We ran HSE06 ΔSCF on r²SCAN geometries on an O atom (neighbours Ga at 1.90 Å (which has 4 O), Zn at 2.04 Å (4 O), Zn at 2.19 Å (4 O), In at 2.21 Å (5 O); 2.19 Å from the defect) at an O vacancy (charge 0; the missing O was bonded to 3 In and 1 Zn; nearest metals In at 2.2 Å, In at 2.3 Å, Zn at 2.4 Å, Zn at 3.2 Å and Zn at 3.2 Å) in amorphous oxide with a metal composition of In:Ga:Zn = 2:1:3 (remark: not checked against measurements; a learned potential made the glass; it may ionize in a larger cell; includes a lasting rearrangement of the glass) and found that its core-level O 1s binding-energy shift (relative to its element's mean in the defect-free film) is 0.51 eV. When gaseous Hf(NMe2)3(NSi2H6) (name: tris(dimethylamido)(disilylamido)hafnium) is calculated with binary-encounter-Bethe (BEB) theory on G0W0 levels//ωB97X-D3(BJ) (remark: not checked against measurements), the total electron-impact ionization cross section at 10 eV is 0.922 Å², the total electron-impact ionization cross section at 12 eV is 2.60 Å², the total electron-impact ionization cross section at 15 eV is 7.17 Å², the total electron-impact ionization cross section at 20 eV is 16.8 Å², the total electron-impact ionization cross section at 30 eV is 30.1 Å² and the total electron-impact ionization cross section at 50 eV is 40.2 Å².